Computed values

With HSE06-D3(BJ)//r2SCAN+rVV10 with a ωB97M-V cluster correction, we obtain for the etch step (*O)SiF3 + H2O(g) → *OH + SiF3(OH)(g) (H2O breaking the last Si-O back bond; once the site has reacted with 2 HF) on (10-10) α-quartz SiO2 bearing 7.6 vicinal OH groups per nm² (1.31 nm² slab model) (remark: not checked against measurements) an adsorption energy of the pre-reaction complex (negative if exothermic) of -0.68 eV, a reaction energy from separated reactants to separated products of 0.15 eV, a reaction energy ΔEr (free reactants to adsorbed products, desorption excluded) of -0.63 eV and a desorption energy E_des of the volatile product of 0.78 eV. With HSE06-D3(BJ)//r2SCAN+rVV10 with a ωB97M-V cluster correction, we obtain for the reaction N-H* + TiBr4 → N-TiBr3* + HBr (first ligand exchange) on β-Si3N4(0001) surface with 6.0 NH2/nm² and 6.0 NH/nm² (lateral cell size 1.50 nm²) (remark: not checked against measurements) an energy of adsorption of the unreacted species (exothermic taken as negative) of -1.07 eV, a reaction energy from separated reactants to separated products of -0.27 eV, an energy of reaction with all products still adsorbed, relative to the isolated reactants of -0.35 eV and an E_des of the gas-phase product of 0.08 eV. With HSE06-D3(BJ)//r2SCAN+rVV10 with a ωB97M-V cluster correction, we obtain for the reaction Si-H* + SiH3(NiPr2) → Si-NiPr2* + SiH4 (ligand's swap with surface hydrogen) on H:Si(100)-2×1 with both atoms of every dimer singly terminated (lateral cell size 1.18 nm²) (remark: not checked against measurements) an energy of adsorption of the unreacted species (exothermic taken as negative) of -0.55 eV, a reaction energy from separated reactants to separated products of 0.32 eV, an energy of reaction with all products still adsorbed, relative to the isolated reactants of 0.05 eV and an E_des of the gas-phase product of 0.26 eV. With RPBE//r2SCAN+rVV10, we obtain for the reaction B(CH3)3(g) → B(CH3)2* + CH3* (dissociative adsorption; B(CH3)2 goes to the Ge rest atom and CH3 to the Ge adatom) at an adatom and the nearest rest atom (bare Ge and bare Ge) on clean Ge(111)-(2×2) with adatoms (lateral cell area of 1.66 nm²) (remark: not checked against measurements) a precursor-state adsorption energy before reaction (negative = bound) of 0.40 eV, an energy of the product relative to the separated reactants of 0.29 eV and an E(product, best site found) − E(separated reactants) of 0.20 eV.